First-principles data

r2SCAN+U run on Fe2LuO4 in No. 1 finished: nearest neighbours (Fe–O) = 1.92 Å, nearest neighbours (Lu–O) = 2.20 Å